| Formula | Symmetry | Case | Method | Remark | Work function Φ [eV] |
|---|---|---|---|---|---|
| tantalum niobium carbide (TaNbC2) | R-3m, no. 166 | (10-10) facet, film 5.5 angstroms in thickness | PBE | - | 4.15 |
| (100) CrB-type YSi surface | - | film 6.4 angstroms in thickness | PBE | - | 3.72 |
| beryllium iron cobalt silicide (BeFeCoSi) | F-43m, no. 216 | (110) facet, film 3.8 angstroms in thickness | PBE | doubtful | 4.41 |
| IrPt | Pmmn | (010) surface, 11.6 Å film | PBEsol | - | 5.69 |